First-principles data

crystal; symmetry; case; theory; remark; ionization potential (IP) [eV]
RbAuO; I4/mmm; (001) surface, ending in RbAuO over RbAuO, from the bulk band edges; r2SCAN; -; 3.89
tetragonal BeCdSi₂As₄ (110) surface; I4̄; outermost layer As, subsurface BeSi, from the bulk band edges; r2SCAN; -; 5.40
monoclinic C₁₀H₁₂Br₄N₂Pb (110) surface; C2/m; outermost layer PbBr₂, subsurface 2 H, from the bulk band edges; HSE06; -; 6.17
hexagonal Y₃MnGaS₇ (112̄0) surface; P6₃; outermost layer Y, subsurface YS₂, from the bulk band edges; r2SCAN; -; 4.12
monoclinic RuPSe (010) surface; P2₁/c; outermost layer PSe, subsurface Ru, from the bulk band edges; HSE06; -; 5.35
cubic Au₂S (100) surface; Pn3̄m; outermost layer half a plane of Au, subsurface S, from the bulk band edges; HSE06; -; 6.97
orthorhombic Pt₃V₂S₈ (010) surface; Pbam; outermost layer S, subsurface Pt and S, from the bulk band edges; HSE06; -; 5.77
DyMoB4; Pbam; (010) surface, ending in B over B and Dy, from the bulk band edges; r2SCAN; 4f levels left out; 4.43
monoclinic RbMnP₂O₇ (001) surface; P2₁/c; outermost layer half a plane of O, subsurface O, Rb, P, PO, O, Mn₂O₆, O, PO, P, Rb, O and 2 O, from the bulk band edges; r2SCAN+U; -; 7.19
monoclinic Gd₃Y₁₃O₂₄ (001) surface; C2; outermost layer O, subsurface YO, from the bulk band edges; HSE06; -; 5.93
trigonal La₆TiGe₂S₁₄ (101̄0) surface; P3; outermost layer S, subsurface S and La, from the bulk band edges; HSE06; -; 4.83
monoclinic Bi₂Ge₂O₇ (110) surface; C2/m; outermost layer O, subsurface O and Bi, from the bulk band edges; r2SCAN; -; 6.44
orthorhombic SrNb₆O₁₆ (010) surface; Amm2; outermost layer Nb₂O₂, subsurface O, from the bulk band edges; r2SCAN; -; 6.39
rhombohedral WMoF₆ (011̄2) surface; R3̄; outermost layer 2 F, subsurface 2 F and WMo, from the bulk band edges; HSE06; -; 7.72
monoclinic AgS₂O₆F₂ (010) surface; P2₁/c; outermost layer half a plane of F, subsurface O, half a plane of O, S, S, O, O, 2 O (out of 3 O), half a plane of F and 2 Ag, from the bulk band edges; HSE06; -; 9.32
mullite-type Bi₂Fe₂Ga₂O₉ (100) surface; -; outermost layer Bi, subsurface GaO, from the bulk band edges; r2SCAN+U; -; 4.72